Simulation summary

* Σ3 (110) twist grain boundary in bcc W: r²SCAN (remark: this method missed its lab check) grain boundary energy 0.885 J/m², excess volume per area 0.08 Å
* asymmetric 50.1° grain boundary (2 -3 0)/(-2 8 -7) (Σ39) in fcc Rh: r²SCAN (remark: not checked against measurements) grain boundary energy 1.57 J/m²
* fcc iridium bicrystal with a Σ3 (111) symmetric tilt boundary, common axis [1-10]: RPBE (remark: the same calculation in r2SCAN missed its lab check; sensitive to the k-points) grain boundary energy 0.194 J/m²
* (110) twin boundary in C54-structured TiSi2, with a the shortest axis and c the longest: RPBE (remark: not checked against measurements; a lower structure may exist) grain boundary energy 0.901 J/m²
* the asymmetric 52.2° grain boundary (3 -4 0)/(2 -11 10) (Σ75) in CsCl-type IrAl: r²SCAN (remark: not checked against measurements) grain boundary energy 1.59 J/m²
* Σ21 (111) twist grain boundary in fcc Cu: PBEsol (remark: the same calculation in r2SCAN missed its lab check) grain boundary energy 0.424 J/m²
* (-211) twin boundary in the monoclinic phase of ZrO2: r²SCAN (remark: not checked against measurements; a lower structure may exist) grain boundary energy 1.352 J/m², excess volume per area 0.24 Å
* [1-100]-tilt (11-22) symmetric grain boundary in hexagonal close-packed zirconium: PBEsol (remark: the same calculation in r2SCAN missed its lab check; a lower structure may exist; the boundary is a wide layer; sensitive to the k-points) grain boundary energy 0.226 J/m²
* (321) twin boundary in θ-CuAl2: RPBE (remark: not checked against measurements) grain boundary energy 0.367 J/m²
* the (11-21)[1-100] symmetric tilt grain boundary in hcp Ti: r²SCAN (remark: this method missed its lab check; a lower structure may exist) grain boundary energy 0.288 J/m², excess volume per area -0.05 Å
* Σ51 (772)[1-10] symmetric tilt grain boundary in bcc Mo: r²SCAN (remark: this method missed its lab check) grain boundary energy 2.039 J/m², excess volume per area 0.26 Å
* hcp Ru bicrystal interface, asymmetric 86° grain boundary, plane pair (8 -9 1 5)/(4 -3 -1 -15): r²SCAN (remark: not checked against measurements) grain boundary energy 2.27 J/m²
* Σ3 (55-4)/(-1-18)[1-10] ATGB in fcc Al: RPBE (remark: the same calculation in r2SCAN missed its lab check) grain boundary energy 0.373 J/m²
* the Σ3 (11-1)/(-1-15)[1-10] asymmetric tilt grain boundary in fluorite NiSi2: r²SCAN (remark: not checked against measurements) grain boundary energy 0.594 J/m², excess volume per area 0.10 Å
* the Σ9 (111)/(-1-15)[1-10] asymmetric tilt grain boundary in fluorite CoSi2: RPBE (remark: not checked against measurements; may include another fault beside the boundary; a lower structure may exist) grain boundary energy 0.826 J/m²
* twin boundary on the (211) plane of β-Sn: PBEsol (remark: the same calculation in r2SCAN missed its lab check; a lower structure may exist; may depend on the cell's size; sensitive to the k-points) grain boundary energy 0.124 J/m²